{"formula": "a-InGaZnO (In:Ga:Zn = 4:2:3)", "case": "random O atom, defect-free", "xc": "r2SCAN with half a core hole", "remark": "such values missed their lab check; a learned potential made the glass", "1σ spread of the O K-edge absorption centroid over 32 sites [eV]": 0.33, "O K-edge XAS centroid (528–548 eV, 1 eV broadening, calibrated to the measured ZnO peak, averaged over the 3 O sites bonded to 2 In, 1 Ga and 1 Zn) [eV]": 538.82, "O K-edge XAS centroid (528–548 eV, 1 eV broadening, calibrated to the measured ZnO peak), averaged over the 3 sites bonded to 2 In and 1 Zn [eV]": 538.52, "O K-edge XAS centroid (528–548 eV, 1 eV broadening, calibrated to the measured ZnO peak), averaged over the 3 sites bonded to 3 In and 1 Zn [eV]": 538.53, "O K-edge XAS centroid (528–548 eV, 1 eV broadening, calibrated to the measured ZnO peak), averaged over the 4 sites bonded to 1 In and 2 Ga [eV]": 538.98, "O K-edge XAS centroid (528–548 eV, 1 eV broadening, calibrated to the measured ZnO peak, averaged over the 6 O sites bonded to 1 In, 1 Ga and 1 Zn) [eV]": 538.80}
{"formula": "a-InGaZnO (In:Ga:Zn = 10:1:1)", "case": "random O atom, defect-free", "xc": "r2SCAN with half a core hole", "remark": "such values missed their lab check; a learned potential made the glass", "1σ spread of the O K-edge absorption centroid over 32 sites [eV]": 0.33, "O K-edge XAS centroid (528–548 eV, 1 eV broadening, calibrated to the measured ZnO peak), averaged over the 3 sites bonded to 2 In and 1 Ga [eV]": 538.43, "O K-edge NEXAFS centroid position (528 to 548 eV, broadened by 1 eV, energy axis calibrated on the experimental ZnO peak, mean of the 9 absorbing sites with a first coordination shell of 3 In) [eV]": 538.27, "O K-edge XAS centroid (528–548 eV, 1 eV broadening, calibrated to the measured ZnO peak), averaged over the 5 sites bonded to 3 In and 1 Ga [eV]": 538.73, "O K-edge XAS centroid (528–548 eV, 1 eV broadening, calibrated to the measured ZnO peak), averaged over the 4 sites bonded to 3 In and 1 Zn [eV]": 538.35, "O K-edge NEXAFS centroid position (528 to 548 eV, broadened by 1 eV, energy axis calibrated on the experimental ZnO peak, mean of the 8 absorbing sites with a first coordination shell of 4 In) [eV]": 538.38}
{"formula": "a-InGaZnO (In:Ga:Zn = 4:1:1)", "case": "random O atom, defect-free", "xc": "LAK with a full core hole on r2SCAN geometries", "remark": "such values missed their lab check; a learned potential made the glass", "1σ spread of the O K-edge absorption centroid over 32 sites [eV]": 0.26, "O K-edge XAS centroid (528–548 eV, 1 eV broadening, calibrated to the measured ZnO peak), averaged over the 7 sites bonded to 2 In and 1 Ga [eV]": 538.38, "O K-edge XAS centroid (528–548 eV, 1 eV broadening, calibrated to the measured ZnO peak, averaged over the 3 O sites bonded to 2 In, 1 Ga and 1 Zn) [eV]": 538.10, "O K-edge NEXAFS centroid position (528 to 548 eV, broadened by 1 eV, energy axis calibrated on the experimental ZnO peak, mean of the 3 absorbing sites with a first coordination shell of 3 In) [eV]": 538.29, "O K-edge XAS centroid (528–548 eV, 1 eV broadening, calibrated to the measured ZnO peak), averaged over the 8 sites bonded to 3 In and 1 Zn [eV]": 538.25, "O K-edge NEXAFS centroid position (528 to 548 eV, broadened by 1 eV, energy axis calibrated on the experimental ZnO peak, mean of the 3 absorbing sites with a first coordination shell of 4 In) [eV]": 538.12}
{"formula": "amorphous In-Ga-Zn oxide (In:Ga:Zn = 3:1:1)", "case": "random O atom, defect-free", "xc": "r2SCAN with half a core hole", "remark": "such values missed their lab check; a learned potential made the glass", "1σ spread of the O K-edge absorption centroid over 32 sites [eV]": 0.31, "O K-edge XAS centroid (528–548 eV, 1 eV broadening, calibrated to the measured ZnO peak), averaged over the 8 sites bonded to 2 In and 1 Ga [eV]": 538.70, "O K-edge XAS centroid (528–548 eV, 1 eV broadening, calibrated to the measured ZnO peak, averaged over the 3 O sites bonded to 2 In, 1 Ga and 1 Zn) [eV]": 538.88, "O K-edge NEXAFS centroid position (528 to 548 eV, broadened by 1 eV, energy axis calibrated on the experimental ZnO peak, mean of the 5 absorbing sites with a first coordination shell of 3 In) [eV]": 538.25, "O K-edge XAS centroid (528–548 eV, 1 eV broadening, calibrated to the measured ZnO peak), averaged over the 7 sites bonded to 3 In and 1 Ga [eV]": 538.66, "O K-edge NEXAFS centroid position (528 to 548 eV, broadened by 1 eV, energy axis calibrated on the experimental ZnO peak, mean of the 4 absorbing sites with a first coordination shell of 4 In) [eV]": 538.42}
{"formula": "a-InGaZnO (In:Ga:Zn = 1:3:6)", "case": "random O atom, defect-free", "xc": "LAK with a full core hole on r2SCAN geometries", "remark": "such values missed their lab check; a learned potential made the glass", "1σ spread of the O K-edge absorption centroid over 32 sites [eV]": 0.18, "O K-edge XAS centroid (528–548 eV, 1 eV broadening, calibrated to the measured ZnO peak), averaged over the 4 sites bonded to 2 Ga and 1 Zn [eV]": 538.62, "O K-edge XAS centroid (528–548 eV, 1 eV broadening, calibrated to the measured ZnO peak), averaged over the 3 sites bonded to 1 Ga and 2 Zn [eV]": 538.69, "O K-edge XAS centroid (528–548 eV, 1 eV broadening, calibrated to the measured ZnO peak), averaged over the 5 sites bonded to 1 Ga and 3 Zn [eV]": 538.58, "O K-edge XAS centroid (528–548 eV, 1 eV broadening, calibrated to the measured ZnO peak, averaged over the 6 O sites bonded to 1 In, 1 Ga and 2 Zn) [eV]": 538.51, "O K-edge XAS centroid (528–548 eV, 1 eV broadening, calibrated to the measured ZnO peak), averaged over the 3 sites bonded to 1 In and 3 Zn [eV]": 538.68}